Simulation summary

With r2SCAN, we obtain for a substitutional Sr impurity at the W site (SrW) in WO3 (space group P2_1/c) (remark: the spin is unsure) a no. of unpaired electrons for defect charge +4 of 2, a no. of unpaired electrons for defect charge +2 of 0.0, a no. of unpaired electrons for defect charge 0 of 0.0, a no. of unpaired electrons for defect charge -2 of 0.0, a no. of unpaired electrons for defect charge -4 of 0.0 and a local magnetic moment on the Sr atom in charge state +4, within its PAW sphere of 0.00 μ_B.

With r²SCAN+rVV10, we obtain for a substitutional Ni impurity at the As site (NiAs) in alpha-As2Te3 (4i Wyckoff site, 6 Te neighbours, mean distance 2.88 Å) a no. of unpaired electrons for defect charge +1 of 0.0, a no. of unpaired electrons for defect charge 0 of 1 and a local magnetic moment on the Ni atom in charge state 0, within its PAW sphere of 0.60 μ_B.

With r2SCAN, we obtain for an Au interstitial (Au_i) in ordered In0.25Al0.75P (space group P-43m) (alloy with ordered site occupancies) (remark: the spin is unsure; a lower state may be missing) a no. of unpaired electrons for defect charge +1 of 0.0, a no. of unpaired electrons for defect charge 0 of 1, a no. of unpaired electrons for defect charge -1 of 0.0 and a local magnetic moment on the Au atom in charge state 0, within its PAW sphere of 0.00 μ_B.

With r²SCAN+rVV10, we obtain for bismuth on the aluminum site in ordered Ga0.5Al0.5Sb (space group P-4m2) (ordered alloy) a no. of unpaired electrons for defect charge +2 of 0.0, a no. of unpaired electrons for defect charge +1 of 1, a no. of unpaired electrons for defect charge 0 of 0.0 and a local magnetic moment on the Bi atom in charge state +1, within its PAW sphere of -0.03 μ_B.

With r2SCAN, we obtain for a Mo interstitial (Mo_i) in ordered Sc0.125Al0.875N (space group Cm) (alloy with ordered site occupancies) (remark: the spin is unsure; a lower state may be missing) a no. of unpaired electrons for defect charge -3 of 3 and a local magnetic moment on the Mo atom in charge state -1, within its PAW sphere of 0.67 μ_B.

Calculations on a substitutional W impurity at the Pb site (WPb) in B1 PbSe with r²SCAN+rVV10 (remark: the spin is unsure) yield a no. of unpaired electrons for defect charge +4 of 0.0, a no. of unpaired electrons for defect charge +3 of 1, a no. of unpaired electrons for defect charge +2 of 2, a no. of unpaired electrons for defect charge +1 of 3, a local magnetic moment on the W atom in charge state +3, within its PAW sphere of 1.03 μ_B and a local magnetic moment on the W atom in charge state +2, within its PAW sphere of 1.77 μ_B.

With r2SCAN, we obtain for a substitutional K impurity at the Ga site (KGa) in CuAu-ordered Ga0.5Al0.5As (space group P-4m2) (alloy with ordered site occupancies) (remark: the spin is unsure) a no. of unpaired electrons for defect charge +1 of 1, a no. of unpaired electrons for defect charge -1 of 1, a no. of unpaired electrons for defect charge -2 of 0.0, a local magnetic moment on the K atom in charge state +1, within its PAW sphere of 0.03 μ_B and a local magnetic moment on the K atom in charge state -1, within its PAW sphere of 0.02 μ_B.

With r2SCAN, we obtain for an Au interstitial (Au_i) in ferroelectric LiTaO3 (remark: the spin is unsure; a lower state may be missing) a no. of unpaired electrons for defect charge 0 of 1.

Calculations on La on Ba's site in rhombohedral BaTiO3 (space group R3m) with r2SCAN yield a no. of unpaired electrons for defect charge +1 of 0.0 and a no. of unpaired electrons for defect charge 0 of 1.

Calculations on a substitutional Pt impurity at the Mg site (PtMg) in ordered Mg0.5Zn0.5O (space group Pmc2_1) (alloy with ordered site occupancies) with r2SCAN (remark: the spin is unsure) yield a no. of unpaired electrons for defect charge +3 of 1, a no. of unpaired electrons for defect charge +2 of 2, a no. of unpaired electrons for defect charge -1 of 1, a no. of unpaired electrons for defect charge -2 of 0.0, a local magnetic moment on the Pt atom in charge state +3, within its PAW sphere of 0.43 μ_B and a local magnetic moment on the Pt atom in charge state +2, within its PAW sphere of 0.99 μ_B.

Calculations on Cr on Ta's site in Aurivillius-phase SrBi2Ta2O9 (space group Cmc21) with r2SCAN yield a no. of unpaired electrons for defect charge +1 of 0.0, a no. of unpaired electrons for defect charge 0 of 1, a no. of unpaired electrons for defect charge -1 of 2, a no. of unpaired electrons for defect charge -2 of 3, a local magnetic moment on the Cr atom in charge state 0, within its PAW sphere of 1.10 μ_B and a local magnetic moment on the Cr atom in charge state -1, within its PAW sphere of 1.84 μ_B.

With r²SCAN+rVV10, we obtain for a Ni interstitial (Ni_i) in ordered AlSb0.5As0.5 (space group P-4m2) (alloy with ordered site occupancies) (remark: a lower state may be missing) a no. of unpaired electrons for defect charge +2 of 2, a no. of unpaired electrons for defect charge +1 of 1, a no. of unpaired electrons for defect charge 0 of 0.0, a local magnetic moment on the Ni atom in charge state +2, within its PAW sphere of 1.10 μ_B and a local magnetic moment on the Ni atom in charge state +1, within its PAW sphere of 0.42 μ_B.

With r2SCAN, we obtain for a substitutional Cd impurity at the Zr site (CdZr) in ordered Hf0.5Zr0.5O2 (space group Cmmm) a no. of unpaired electrons for defect charge +1 of 1, a no. of unpaired electrons for defect charge 0 of 0.0, a no. of unpaired electrons for defect charge -1 of 1 and a no. of unpaired electrons for defect charge -2 of 0.0.

With r²SCAN+rVV10, we obtain for a Pd interstitial (Pd_i) in ordered Mg0.5Zn0.5Se (space group P-4m2) (alloy with ordered site occupancies) (remark: the spin is unsure; a lower state may be missing) a no. of unpaired electrons for defect charge +1 of 1, a no. of unpaired electrons for defect charge 0 of 0.0 and a local magnetic moment on the Pd atom in charge state +1, within its PAW sphere of 0.54 μ_B.

Calculations on a substitutional vanadium impurity at the Ga site in ordered Ga0.25Al0.75P (space group P-43m) (alloy with ordered site occupancies) with r2SCAN yield a no. of unpaired electrons for defect charge +1 of 1, a no. of unpaired electrons for defect charge 0 of 2, a no. of unpaired electrons for defect charge -1 of 3, a local magnetic moment on the V atom in charge state +1, within its PAW sphere of 1.16 μ_B, a local magnetic moment on the V atom in charge state 0, within its PAW sphere of 1.88 μ_B and a local magnetic moment on the V atom in charge state -1, within its PAW sphere of 2.34 μ_B.

With r2SCAN, we obtain for a substitutional Bi impurity at the Y site (BiY) in YAl3N4 (space group Cm) (alloy with ordered site occupancies) a no. of unpaired electrons for defect charge +2 of 0.0, a no. of unpaired electrons for defect charge +1 of 1, a no. of unpaired electrons for defect charge 0 of 0.0, a no. of unpaired electrons for defect charge -1 of 1, a local magnetic moment on the Bi atom in charge state +1, within its PAW sphere of 0.05 μ_B and a local magnetic moment on the Bi atom in charge state -1, within its PAW sphere of 0.25 μ_B.

Calculations on interstitial Si in GeAsSe (space group Pnna) with r²SCAN+rVV10 (remark: the spin is unsure; a lower state may be missing) yield a no. of unpaired electrons for defect charge -1 of 1 and a no. of unpaired electrons for defect charge -2 of 0.0.

Calculations on a substitutional Se impurity at the Sb site (SeSb) in cubic AlSb with r²SCAN+rVV10 yield a no. of unpaired electrons for defect charge +1 of 0.0, a no. of unpaired electrons for defect charge 0 of 1 and a local magnetic moment on the Se atom in charge state 0, within its PAW sphere of 0.04 μ_B.

With r2SCAN, we obtain for a substitutional Cd impurity at the Al site (CdAl) in luzonite Ga0.75Al0.25As (alloy with ordered site occupancies) a no. of unpaired electrons for defect charge 0 of 1, a no. of unpaired electrons for defect charge -1 of 0.0 and a local magnetic moment on the Cd atom in charge state 0, within its PAW sphere of 0.03 μ_B.

Calculations on a substitutional Cu impurity at the Hf site (CuHf) in HfSiO4 (space group I4_1/amd) with r2SCAN (remark: the spin is unsure) yield a no. of unpaired electrons for defect charge +1 of 2, a no. of unpaired electrons for defect charge 0 of 3, a no. of unpaired electrons for defect charge -1 of 2, a no. of unpaired electrons for defect charge -2 of 1, a no. of unpaired electrons for defect charge -3 of 0.0 and a local magnetic moment on the Cu atom in charge state +1, within its PAW sphere of 0.99 μ_B.

With r²SCAN+rVV10, we obtain for a substitutional vanadium impurity at the As site in As2Se3 (space group C2/m) (4i Wyckoff site, 6 Se neighbours, mean distance 2.68 Å) a no. of unpaired electrons for defect charge +1 of 1, a no. of unpaired electrons for defect charge 0 of 2, a no. of unpaired electrons for defect charge -1 of 3, a no. of unpaired electrons for defect charge -2 of 2, a no. of unpaired electrons for defect charge -3 of 3 and a local magnetic moment on the V atom in charge state +1, within its PAW sphere of 1.63 μ_B.

With r2SCAN, we obtain for Ir on Al's site in InAl3As4 (space group P-43m) (an ordered alloy) (remark: the spin is unsure) a no. of unpaired electrons for defect charge +2 of 0.0, a no. of unpaired electrons for defect charge +1 of 1 and a local magnetic moment on the Ir atom in charge state +1, within its PAW sphere of 0.44 μ_B.

With r2SCAN, we obtain for an Al interstitial (Al_i) in HfO2 (space group Pca2_1) (remark: the spin is unsure; a lower state may be missing) a no. of unpaired electrons for defect charge +3 of 0.0, a no. of unpaired electrons for defect charge +1 of 0.0, a no. of unpaired electrons for defect charge -1 of 0.0, a no. of unpaired electrons for defect charge -2 of 1, a no. of unpaired electrons for defect charge -3 of 0.0 and a local magnetic moment on the Al atom in charge state -2, within its PAW sphere of 0.00 μ_B.

Calculations on a substitutional Bi impurity at the Zn site (BiZn) in ordered Mg0.25Zn0.75Se (space group P-43m) (alloy with ordered site occupancies) with r2SCAN yield a no. of unpaired electrons for defect charge +1 of 0.0 and a no. of unpaired electrons for defect charge 0 of 1.